{"compound": "siliceous ferrierite (silica)", "space_group": "Immm", "method": "r²SCAN", "net magnetic moment μ [Bohr magnetons per atom]": 0.00}
{"compound": "NaTa3N5", "space_group": "Cmcm", "method": "r²SCAN", "net magnetic moment μ [Bohr magnetons per atom]": 0.00}
{"compound": "RbKSrNb6Cl18", "space_group": "R3", "method": "HSE", "net magnetic moment μ [Bohr magnetons per atom]": 0.00}
{"compound": "CdAlBiTe", "space_group": "Pmn21", "method": "r²SCAN+rVV10", "net magnetic moment μ [Bohr magnetons per atom]": 0.00}
{"compound": "Ba8Sr7WO4(O2)14", "space_group": "P1", "method": "r²SCAN", "net magnetic moment μ [Bohr magnetons per atom]": 0.00}
{"compound": "Nb4Ga2C", "space_group": "Fd-3m", "method": "r²SCAN", "net magnetic moment μ [Bohr magnetons per atom]": 0.00}
{"compound": "HfZr26P27", "space_group": "Fm-3m", "method": "r²SCAN", "net magnetic moment μ [Bohr magnetons per atom]": 0.00}
{"compound": "Ba4InSbO8", "space_group": "Cmmm", "method": "GGA-PBEsol", "net magnetic moment μ [Bohr magnetons per atom]": 0.00}